With HSE06 hybrid DFT, we obtain for the (11-20) surface of CaRuO3 (calcium ruthenium trioxide) (space group R-3c, #167) (film thickness 11.0 Å) (remark: doubtful) an electron affinity (EA) of 4.41 eV.
With HSE06 hybrid DFT, we obtain for the (110) surface of TiSiC2 (space group Pmc21) (11.4 Å film) an ionization energy of 4.70 eV.
Calculations on a Mg-for-Cu substitution in Cu2SnTe3 (space group Cm, #8) (1 out of 10) with PET-OMAD-S (machine-learned potential) yield a substitution energy E_sub of -1.10 eV.
With DFT-LDA, we obtain for a 2D form of RhNi3Se8 (space group P-3m1, #164) (1 layer thick) (remark: doubtful: it includes the strain energy of another functional's geometry) a formation energy per atom of -0.13 eV/atom.
With DFT-LDA, we obtain for a neutral vacant Si site in YPd2Si (space group P63/mmc, #194) (32-atom supercell) a DOS within ~0.4 eV of EF of 0.539 states/eV per atom.
Calculations on a neutral vacant Ti site in Ti2IrRh9 (space group P4/mmm, #123) (48-atom simulation cell, with respect to the elemental phases) with MACE-MPA-0 (machine-learned potential) yield a defect formation energy of 4.19 eV.
With r²SCAN+rVV10, we obtain for a (010)-oriented NbCoGe surface (space group Pnma, #62) (film thickness 7.4 Å) a DOS within ~0.2 eV of EF of 0.954 states/eV per atom.
Calculations on the (100) surface of K2NiF4-type Ca2SiO4 (space group I4/mmm) (8.9 Å film) with r2SCAN meta-GGA yield an electron affinity (EA) of 1.22 eV.
Calculations on the (11-20) surface of GdPtP (space group P-6m2) (10.3 Å film) with HSE06 hybrid DFT yield a magnetic moment per atom of 2.37 μ_B/atom.
Calculations on Mn2FeGe (space group F-43m) with LDA+SOC (remark: doubtful) yield a DOS within ~0.2 eV of EF of 0.449 states/eV per atom, a maximum atom-resolved spin moment of 2.275 Bohr magnetons and a magnitude of the largest atomic orbital magnetic moment of 0.010 Bohr magnetons.
With r2SCAN meta-GGA, we obtain for NiV2Se4 (space group C2/m) a minimum distance between any two atoms of 2.405 Å.
Calculations on a Ga-for-Ge substitution in WMoGeSi3 (space group Cmcm, #63) (doped with 16.7% gallium) with HSE06 hybrid DFT yield a DOS within ~0.4 eV of EF of 0.144 states/eV per atom.
With BEEF-vdW, we obtain for Bi5S7 (space group C2/m, #12) a DOS within ~0.4 eV of EF of 0.307 states/eV per atom.
Calculations on In2SnBr2I2 (space group C2/m, #12) with r2SCAN meta-GGA yield a formation energy per atom of -0.76 eV/atom.
With r2SCAN meta-GGA, we obtain for a (11-20)-oriented Sc4Ru2PdGa surface (space group R-3m, #166) (film thickness 9.1 Å) an electron work function of 3.78 eV.
Calculations on Pd2Te2SeS (space group P3m1, #156) with r²SCAN+D3(BJ) yield an atomic volume of 21.1 Å³ per atom.